First-principles data

- hexagonal lanthana, Ni on the La site, spin-1/2 center with charge -2 and roughly C1 symmetry: r²SCAN on HSE06 geometries combined contribution of all lanthanum atoms to the net spin magnetisation -0.02 electrons, combined contribution of all nickel atoms to the net spin magnetisation 0.94 electrons, combined contribution of all oxygen atoms to the net spin magnetisation 0.08 electrons